Calculated properties

When ZnNi9O10 (P-1) is calculated with HSE06 hybrid DFT, the atomic volume is 9.2 Å³/atom.